| Compound | Case | Functional | Remark | In 3d chemical shift in binding energy, referenced to the average of all In sites in the defect-free film [eV] |
|---|---|---|---|---|
| low-density amorphous InGaZnO4 (5.53 g/cm³) | In atom (with a share of the trapped electrons; neighbours O at 2.11, 2.25 and 2.32 Å; nearest metal Ga at 3.12 Å; 3.23 Å from the defect) at interstitial H (charge -1; as a hydroxyl; nearest metals Ga at 2.3 Å, Ga at 2.4 Å, Ga at 3.0 Å, Ga at 3.0 Å and Ga at 3.1 Å) | HSE06 ΔSCF on r2SCAN geometries | not checked against measurements; a learned potential made the glass; metals trap two of the electrons, and in HSE06 such forms are almost never as stable as charge +1; includes a lasting rearrangement of the glass; without the cell's charged background, about 0.2 eV higher per unit of positive charge | -0.47 |